Computed values

At the ωB97X-D3(BJ) level, gaseous LaCl3(py) (name: trichloro(pyridine)lanthanum) shows a zero-point energy of 2.564 eV. According to PBEsol ΔSCF on r2SCAN+rVV10 geometries, a surface Hf atom (bonded to 3 O, 4 F and H; 2.1 Å below the adsorbate-free surface's top heavy atom) beside intact adsorbed SiH2(NHtBu)2 on fluorinated monoclinic HfO2(-111), with 18.3 F per nm² (coverage 0.76 per nm²) (remark: its lab check passed, but had no case like this; the surface is metastable, as it has a lower form; its calibration, in a metal, may not carry over; a bond of the surface opens; less sure, as electrons probably drifted into a level that the hole pulls down; less sure for a transition metal in a compound) has a Hf 4f7/2 BE (vs. E_vac of the adsorbate-free surface, one-point calibration to experiment) of 23.84 eV. At the r2SCAN on r2SCAN+rVV10 geometries level, the reaction Al-O + H2 → Al-H + H-O of one molecule with one Al-O bond in amorphous Al2SiO5 (at one 1.74 Å bond picked as typical, with the attacked Al bonded to 4 O, and the leaving O to 3 Al at angles of 100° and 129° to the bond) (remark: the same calculation in r2SCAN+rVV10 missed its lab check on reaction energies; a learned potential made the glass; other bonds change too; the search is unsure in glasses with a metal; the attacked bond doesn't fully break) shows a ΔEr with respect to the isolated gas molecule and the empty glass host (exothermic if < 0) of 2.35 eV. At the harmonic transition-state theory on rev-vdW-DF2 level, the reaction HCl* → Cl* + H* on Ru/Si-terminated CsCl-type RuSi(110) precovered with 6.2 P per nm² (periodic surface cell of 0.97 square nanometres) (remark: this method missed its lab check on clean surfaces' barriers) shows a decadic logarithm of the forward rate coefficient in s⁻¹ at 200 °C of 9.4, a decadic logarithm of the forward rate coefficient in s⁻¹ at 300 °C of 9.8, a decadic logarithm of the forward rate coefficient in s⁻¹ at 400 °C of 10.0 and a log10 of the reactive sticking probability at 300 °C of -2.3. According to r2SCAN-D4//ωB97X-D3(BJ), the gas-phase dissociative ionization e⁻ + W(vtms)(CO)4 → W(vtms)(CO)3⁺ + CO + 2 e⁻ (vtms: vinyltrimethylsilane) (remark: not checked against measurements) has a thermodynamic energy threshold E_thr at 0 K of 8.90 eV. At the r2SCAN ΔSCF level, La on Zr's site next to P on Si's site in ZrSiO4 (I41/amd) (charge -2, atom: P with 3 O at 1.56 to 1.58 Å and 1 Si at 2.30 Å, part of the defect) (remark: such values missed their lab check, which had only other elements) shows a P 2p binding energy minus that of phosphorus substituting for silicon in charge state +1 of -3.02 eV, an initial-state term of ΔEB(P 2p) (reference: P on the Si site, defect charge +1) of -2.70 eV and a final-state screening term in ΔEB(P 2p) relative to P_Si(q = +1) of -0.32 eV. At the LC-ωPBE-D3(BJ)/SMD//B3LYP-D4 level, the attack of two HF on the Si–O bond of Si(NH2)3–OSiH3 (SiON cluster model) in water (3 additional explicit water molecules, 1 M preassociated etchant, associative pathway) (remark: this method missed its lab check; the change with temperature is unreliable; probably overstates the barrier, as another protonated group would leave first) shows a common logarithm of the transition-state theory (TST) rate per bond per second with 1 molar pre-associated etchant at 80 °C of 1.2. According to rev-vdW-DF2, an ordered monolayer of the sulfonic acid C6H6O3S (R-SO3H → RSO3* + ½ H2, R = phenyl) on bare (111)-oriented nickel surface (3.21 molecules/nm², 1 per cell) (remark: not checked against measurements) has an average reaction energy per adsorbate (uncoated surface and gas as reference, negative = favourable) of -1.37 eV, an areal reaction energy ΔE/A (uncoated surface and gas as reference, ΔE < 0 favorable) of -4.4 eV/nm² and a Φ_bare of 5.36 eV. According to DFT (r2SCAN), hexagonal ZnO (P63mc, hexagonal) (wurtzite phase, (0001) biaxial tension, equal in-plane strains, zero stress normal to the plane) has a ΔV/V0 at 0.8% biaxial strain of 0.8 %, a ΔV/V0 at 2% biaxial strain of 1.8 %, a ΔV/V0 at 4% biaxial strain of 3.3 %, a ΔV/V0 at 5% biaxial strain of 3.7 %, a ΔV/V0 at 5.5% biaxial strain of 3.7 % and a ΔV/V0 at 6% biaxial strain of 3.6 %. According to DD-RSH-CAM + a hydrogenic model with r2SCAN's band mass, interstitial Li in In4AsP3 (P-43m) (an ordered alloy) (remark: a lower state may be missing; this method missed its lab check) has a (+1/0) thermodynamic transition level above the valence band edge of 1.18 eV and a (+1/0) thermodynamic transition level below the conduction band edge of 0.00 eV. According to DFT (PBEsol), a cluster of 4 W atoms on the bare RuAl(110) surface (most stable isomer lying flat on the surface) has a smallest W-W separation within the cluster of 2.46 Å, a shortest distance to a surface Ru atom of 2.45 Å, a sum of the Bader charges of the cluster atoms of -0.15 e, a Σm_Hirshfeld over the cluster atoms (spin only) of 0.0 μB and an E_adh, frozen free-cluster reference (positive = bound) of 14.31 eV. According to DD-RSH-CAM, interstitial Ti in stibnite Sb2S3 (Pnma) (remark: a lower state may be missing; less sure for a partly filled d or f shell; the guest may have taken a host atom's site; this method missed its lab check) has a (+3/0) thermodynamic transition level above the valence band edge of 1.21 eV and a (+3/0) thermodynamic transition level below the conduction band edge of 0.60 eV. According to HSE06 on r2SCAN geometries, an O atom (bonded to 1 Ga and 3 Zn; to 3 Zn without the defect; 3.10 Å from the defect) at an O vacancy holding two H (charge +2; as one H on metal and a hydroxyl; the missing O was bonded to 2 Ga and 1 Zn; nearest metals Zn at 1.7 Å, Ga at 1.8 Å, Ga at 3.0 Å, Ga at 3.1 Å and Ga at 3.6 Å) in amorphous Ga-Zn oxide (Ga:Zn = 1:1) (remark: such values missed their lab check; a learned potential made the glass; includes a lasting rearrangement of the glass) has a ¹⁷O C_Q of -2.60 MHz. According to RPBE, an ordered substitutional alloy with Te occupying 1/16 of the Si sites in Si (Fd-3m, cubic) (R3m Si15Te cell, zero net charge, (111)[11-2] shear deformation with all other strains free to relax) (remark: the structure may change to another form before the highest stress; the cell distorts with no load, and only one orientation of that was followed; a metastable form, as the cell has a lower one with no load) has a shear stress based on instantaneous area at a shear strain γ of 32.4% of 5.85 GPa, a shear stress based on instantaneous area at a shear strain γ of 35.9% of 6.07 GPa, a shear stress based on instantaneous area at a shear strain γ of 39.4% of 6.10 GPa and a shear stress based on instantaneous area at a shear strain γ of 42.9% of 5.88 GPa. At the HISS level, interstitial O in amorphous InGaZnO4 (at a site where it rests at charge 0 as a peroxide ion, with O bonded to Ga at 2.00 Å, Zn at 2.28 Å, and O bonded to Ga at 1.93 Å, Zn at 2.14 Å, In at 2.43 Å) (remark: a learned potential made the glass; not checked against measurements, and a related check on crystals missed; a single hole may be bound too weakly; one site in one model) shows an effective U parameter (correlation energy) of -0.53 eV. At the hybrid DFT (HSE06) level, a Ca substitutional on Al complexed with a Zn substitutional on Al in wurtzite AlN (charge 0, spin 1, about C1 symmetry, nucleus: Al with 4 N at 1.86 to 1.90 Å, 1.9 Å from the atom with the most spin, the lower in isotropic coupling's size of 2 such) shows an aluminum-27 nuclear quadrupole coupling eQV_zz/h of 6.26 MHz, an asymmetry parameter η of 0.57, a net unpaired spin inside the atomic Voronoi polyhedron of -0.004 electrons, an atomic s spin population ρs (PAW sphere) of -0.003 electrons, a PAW-sphere p spin population of the atom of -0.006 electrons and a d-orbital spin population in the atom's PAW sphere of 0.003 electrons. At the DFT (r2SCAN) level, an O atom (bonded to 3 Ga; 3.49 Å from the defect) at an O vacancy (charge +2; the missing O was bonded to 2 Ga; nearest metals Ga at 1.9 Å, Ga at 2.7 Å, Ga at 2.8 Å, In at 2.8 Å and Ga at 3.1 Å) in amorphous In-Ga mixed oxide with a molar In-to-Ga ratio of 1:2 (remark: such values missed their lab check; a learned potential made the glass) shows a ¹⁷O C_Q of 3.91 MHz and an electric field gradient asymmetry parameter of 0.39. According to r2SCAN with semicore states, the 6 Zn atoms in a-In–Ga–Zn–O with cation ratio In:Ga:Zn = 10:1:1 (non-defective cell, melt-quench realization 6) (remark: such values missed their lab check; a learned potential made the glass) has a mean absolute C_Q(⁶⁷Zn) (all sites) of 19.5 MHz and a mean absolute value of C_Q (e²qQ/h) for ⁶⁷Zn in the 4 ZnO4 polyhedra of 20.8 MHz. At the rev-vdW-DF2//r2SCAN+rVV10 level, the reaction N-H* + N-Ta(NMe2)4* → (N)2Ta(NMe2)3* + HNMe2 (later ligand exchange; following N-H* + Ta(NMe2)5 → N-Ta(NMe2)4* + HNMe2; the grafted Ta is bonded to one NH of the surface) on β-Si3N4(0001) with NH2 at 6.0 × 10¹⁴ cm⁻² and NH at 6.0 × 10¹⁴ cm⁻² (computational cell spanning 1.50 nm^2) (remark: r2SCAN+rVV10 missed its lab check on barriers; may be largely strain) shows an Ea of 1.41 eV and a ΔE‡_rev (adsorbed products → TS) of 0.78 eV. At the r2SCAN+rVV10 level, the band of the C-C stretch of CH bonded to two C and Ru (the lower in wavenumber of 2 such; one mode per cell) at the reacting site after the step RuCp2 → Ru(C5H5)* + C5H5* on Mo(110) with no preadsorbed species (slab model with a cell area of 1.1 nm²) (remark: not checked against measurements; the product may have lower forms) shows an infrared intensity I⊥ (per cell, field perpendicular to the surface plane) of 2.3 km/mol. At the r2SCAN ΔSCF on r2SCAN+rVV10 geometries level, a Cl atom (bonded to W) of intact adsorbed WCl5 on bare (111)-oriented iridium surface (adsorbed at a surface density of 0.98 × 10¹⁴ per cm²) (remark: not checked against measurements) shows a Cl 2p3/2 BE shift, initial-state part (adsorbate-free surface WF added, reference: Cl bonded to H in gas-phase HCl) of -0.43 eV. At the DD-PBE0 on HSE06 geometries level, a Sc substitutional on Ga complexed with a Zn substitutional on Ga in wurtzite GaN (P63mc, hexagonal) (charge 0, spin 1/2, about Cs symmetry, nucleus: Ga with 4 N at 1.91 to 1.95 Å, 3.82 Å from the atom with the most spin, mean of 2 alike) (remark: the isotropic part lacks core polarization) shows a ⁶⁹Ga isotropic hyperfine coupling of -17.4 MHz and a dipolar hyperfine coupling T(⁶⁹Ga) (A∥ = A_iso + 2T) of -0.38 MHz. According to rev-vdW-DF2//r2SCAN+rVV10, the removal of one surface atom as H2O(g) on HF-treated Al2O3(1-102) (alpha phase, bare before treatment, 4.1 molecules adsorbed per nm²) (in-plane supercell area: 1.22 nm2) (remark: not checked against measurements; an upper bound) has an E_rem, lowest value among the sites found, any ligands sourced from the surface of 2.39 eV. According to PBEsol on HSE06 geometries, a Si antisite on the Hf site complexed with a vacant O site in zircon-type HfSiO4 (charge state +1, total spin 1/2, point group approx. Cs) (remark: this charge is never the stable one) has a N↑ − N↓ summed over all Hf atoms of 0.08 electrons, a N↑ − N↓ summed over all O atoms of 0.35 electrons and a N↑ − N↓ summed over all Si atoms of 0.57 electrons.